Simulation summary

Formula, Case, Method, Remark, q_Bader(F) with the core hole (hole charge included) [e], Bader electrons gained by the adsorbate upon core-hole creation (overestimates the charge transfer)
bare h-La2O3(0001), "F atom (bonded to 3 La of the surface) of reacted SF6 (split into F4S (on La) and 2 × F (on La)), θ = 0.83 nm⁻²", r2SCAN on r2SCAN+rVV10 geometries, "other products may be lower; a little less sure, as it converged slowly", -0.04, 0.20